DFT results

We ran SevenNet-0 (machine-learned potential) on Co3Al8 (space group C2/m) and found that its bulk modulus K is 125 GPa.